## ScInN2 (P4/mmm)
GGA-PBE results
calculated density: 6.334 g cm⁻³
mean NN distance: 2.299 Å
mean nearest-neighbour (NN) distance of scandium for a coordination number of 6: 2.309 Å
mean nearest-neighbour (NN) distance of indium for a coordination number of 6: 2.309 Å

## Ga4Sb3As (P-43m)
GGA-PBE results
calculated density: 5.255 g cm⁻³
mean NN distance: 2.597 Å
length of lattice vector a: 6.102 Å
mean nearest-neighbour (NN) distance of arsenic for a coordination number of 4: 2.550 Å
mean nearest-neighbour (NN) distance of antimony for a coordination number of 4: 2.675 Å

## Cu6Te2SSe3 (P3m1)
GGA-PBEsol results
calculated density: 6.245 g cm⁻³
mean NN distance: 2.379 Å
length of lattice vector a: 3.960 Å
length of lattice vector c: 17.72 Å
mean nearest-neighbour (NN) distance of sulfur for a coordination number of 4: 2.360 Å
mean nearest-neighbour (NN) distance of tellurium for a coordination number of 4: 2.494 Å

## GePbN2O (Cm)
GGA-PBEsol results
calculated density: 6.527 g cm⁻³
mean NN distance: 1.903 Å
length of lattice vector a: 6.043 Å
b lattice parameter: 9.908 Å
length of lattice vector c: 5.507 Å
∠(a, c) of the conventional cell: 91.60 °

## SiGe3N4O2 (P1)
GGA-PBE results
calculated density: 4.045 g cm⁻³
mean NN distance: 1.746 Å
length of lattice vector a: 5.106 Å
b lattice parameter: 5.476 Å
length of lattice vector c: 5.482 Å
mean nearest-neighbour (NN) distance of silicon for a coordination number of 4: 1.717 Å

## Ta8BC3 (P422)
r²SCAN results
calculated density: 15.82 g cm⁻³
mean NN distance: 2.412 Å
length of lattice vector a: 5.607 Å
length of lattice vector c: 4.988 Å
mean nearest-neighbour (NN) distance of boron for a coordination number of 10: 2.452 Å
mean nearest-neighbour (NN) distance of carbon for a coordination number of 10: 2.433 Å

## SnGeSi4 (C2221)
r²SCAN results
calculated density: 3.709 g cm⁻³
mean NN distance: 2.421 Å
length of lattice vector a: 5.668 Å
b lattice parameter: 16.96 Å
length of lattice vector c: 5.657 Å
mean nearest-neighbour (NN) distance of germanium for a coordination number of 4: 2.403 Å

## Ca4F6BrCl (Pm)
GGA-PBEsol results
calculated density: 3.153 g cm⁻³
mean NN distance: 2.356 Å
length of lattice vector a: 6.655 Å
b lattice parameter: 3.844 Å
length of lattice vector c: 8.324 Å
∠(a, c) of the conventional cell: 105.5 °

## YAlGa2N4 (R-3m)
GGA-PBEsol results
calculated density: 6.244 g cm⁻³
mean NN distance: 2.149 Å
mean nearest-neighbour (NN) distance of aluminum for a coordination number of 6: 2.116 Å

## Pb4Te3S (Pm-3m)
GGA-PBEsol results
calculated density: 8.152 g cm⁻³
mean NN distance: 3.164 Å
length of lattice vector a: 6.328 Å
mean nearest-neighbour (NN) distance of tellurium for a coordination number of 6: 3.164 Å
mean nearest-neighbour (NN) distance of sulfur for a coordination number of 6: 3.164 Å

## Ag6AsPO8 (P23)
GGA-PBEsol results
calculated density: 6.655 g cm⁻³
mean NN distance: 1.897 Å
length of lattice vector a: 6.035 Å
mean nearest-neighbour (NN) distance of phosphorus for a coordination number of 4: 1.565 Å
mean nearest-neighbour (NN) distance of arsenic for a coordination number of 4: 1.727 Å

## Hf6Al2CN (C2/m)
GGA-PBEsol results
calculated density: 11.47 g cm⁻³
mean NN distance: 2.364 Å
length of lattice vector a: 11.32 Å
b lattice parameter: 3.307 Å
length of lattice vector c: 8.899 Å
∠(a, c) of the conventional cell: 90.17 °